Simulation summary

compound & symmetry & system & functional & remark & result \\
\hline
SrMoNiP$_{2}$ & I$\bar{4}$m2 & neutral Sr monovacancy, 25-atom cell, from the pure elements & rev-vdW-DF2 & doubtful: it includes the strain energy of another functional's geometry & energy of formation 2.97 eV \\
Ba3SiO5 & I4/mcm & Mg substituting for Si, 1 in 4 & rMS-RPBEl & - & total spin moment per cell 2.002 μ_B; highest spin moment of any atom 0.213 μ_B \\
Hf2PtGa2 & C2/m & Y substituting for Hf (10-fold site), 1 in 12 & optB88-vdW & - & DOS within ~0.4 eV of E$_{F}$ 0.601 states/eV per atom \\
NbPt$_{2}$ & I4/mmm & - & r²SCAN+rVV10+SOC & - & DOS within ~0.2 eV of E$_{F}$ 0.453 states/eV per atom; mean carrier speed at the Fermi energy 4.748 10⁵ m/s \\
Mg$_{7}$In$_{2}$Ga & P3m1 & neutral Mg monovacancy (next to 3 Ga, 3 In and 8 Mg), 40-atom cell & SOGGA & - & DOS within ~0.4 eV of E$_{F}$ 0.358 states/eV per atom \\
ScPd$_{4}$Au$_{3}$ (100) surface & I4/mmm & 6.1 Å film & PBEsol & - & DOS within ~0.2 eV of E$_{F}$ 0.448 states/eV per atom \\
LaIrIn$_{4}$ & Pmma & neutral La monovacancy, 24-atom cell, from the pure elements & r²SCAN+SOC & doubtful: it includes the strain energy of another functional's geometry & energy of formation 2.70 eV \\
Sr$_{2}$Pb (001) surface & Pnma & 10.1 Å film & r²SCAN+SOC & doubtful: it includes the strain energy of another functional's geometry & surface energy γ 0.52 J/m2 \\
InGa5P3As3 & P3m1 & Pb substituting for In, 1 in 4 & PBEsol & - & a 3.970 Å; cell parameter along the c axis 19.71 Å; average distance from the impurity site to the 4 nearest atoms 2.660 Å; change in cell volume per atom 1.017 % \\
Cs$_{2}$GeAs$_{2}$ & Ibam & Se replacing As, 1 in 12 & r²SCAN+rVV10 & doubtful: it includes the strain energy of another functional's geometry & substitution energy E$_{sub}$ -0.44 eV \\
perovskite CsCaH3 & Pm-3m & - & r²SCAN-L & - & volume per atom 19.1 Å^3/atom \\
NbVMo3 & C2/c & Ti substituting for Mo (next to 7 Mo, 6 Nb and 1 V), 1 in 18 & r2SCAN & - & a 4.444 Å; lattice parameter b 15.71 Å; cell parameter along the c axis 4.450 Å; average distance from the impurity site to the 14 nearest atoms 2.932 Å; change in cell volume per atom 0.039 % \\